Calculated properties

At the optB88-vdW level, cubic aluminum monophosphide shows a longitudinal speed of sound in a polycrystal of 7.917 km/s, a transverse speed of sound in a polycrystal of 4.540 km/s and an elastic Debye temperature of 542.3 K. When it is measured, the Debye temperature is 687 K (300 K).